Simulation summary

According to WC, HgMg₃S₃Te (P3m1, no. 156) has a computed band gap of 0.0 eV.
According to hybrid DFT (HSE06), Mg₂GdAg (I4/mmm, no. 139) (at 1.5 GPa) has a computed band gap of 0.0 eV.
At the DFT (r2SCAN) level, SrYLuF₈ (C2/m, no. 12) (remark: doubtful: the cells may differ in a second way, such as a distortion that only some of them made, so their differences needn't come from the stated change) shows a computed band gap of 7.6 eV.
According to PBEsol+SOC, CaGdIrPt (Amm2, no. 38) has a computed band gap of 0.0 eV.
At the sX-LDA level, BaRuN₃ (Pmc2₁, no. 26) shows a computed band gap of 0.0 eV.
According to HSE06+D3(BJ), RuOCl₂ (Immm, no. 71) (at 4 GPa) has a computed band gap of 0.0 eV.
According to HSE06+D3(BJ), Ga₇AlTe₂Se₆ (P3m1, no. 156) (-1% uniaxial strain along [1-100]) has a computed band gap of 1.5 eV.
At the hybrid DFT (HSE06) level, MnNi3S4 (P-43m) (on the lattice of ZnNi3S4) shows a computed band gap of 0.0 eV.
At the hybrid DFT (HSE06) level, Sc2IrNi2Pt (C2/c) (+3.38% shear strain between [001] and [010]) shows a computed band gap of 0.0 eV.
At the GW (G0W0 from HSE06) level, C4H12Br4FeAs (F-43m) (at 3 GPa) shows a computed band gap of 4.6 eV.
At the hybrid DFT (HSE06) level, In2Al3Ga3P6Sb2 (Cm) shows a computed band gap of 0.6 eV.
According to r²SCAN+rVV10, PtAg₃ (Pm-3m, no. 221) (+2.4% shear strain between [001] and [110]) has a computed band gap of 0.0 eV.
At the HISS level, CaMnRuSi₂ (I-4m2, no. 119) (spins parallel) shows a computed band gap of 0.0 eV.
According to DD-RSH-CAM, C₂₂H₁₀Cl₄N₂ (P-1, no. 2) (at 2 GPa) has a computed band gap of 2.8 eV.
According to hybrid DFT (HSE06), MgMnSe2 (P-4m2) (-1% biaxial strain in the (001) plane) has a computed band gap of 2.5 eV.
According to DD-RSH-CAM, BiSF (Pnma) has a computed band gap of 2.8 eV.